Computed values

Crystal  Case  Functional  Remark  log10 of the reaction rate per free site (s⁻¹) from the gas phase at 1 Torr and 200 °C  log10 of the reaction rate per free site (s⁻¹) from the gas phase at 1 Torr and 300 °C  log10 of the reaction rate per free site (s⁻¹) from the gas phase at 1 Torr and 400 °C  log10 surface reaction rate constant (s⁻¹, from the adsorbed state, 100 °C)  log10 surface reaction rate constant (s⁻¹, from the adsorbed state, 200 °C)  log10 surface reaction rate constant (s⁻¹, from the adsorbed state, 300 °C)
OH-covered a-SiO2 with 4.1 OH sites per nm²  reaction (O)2GaMe* + H2O → (O)2Ga(OH)* + CH4 (co-reactant's ligand exchange; following O-H* + GaMe3 → O-GaMe2* + CH4 and then O-H* + O-GaMe2* → (O)2GaMe* + CH4; the grafted Ga is bonded to two O of the surface), 1.45 nm² supercell  transition-state theory on RPBE//r2SCAN+rVV10  r2SCAN+rVV10 missed its lab check on barriers; one patch of a glass that a learned potential made  -7.5  -5.8  -4.6  -8.2  -3.8  -0.8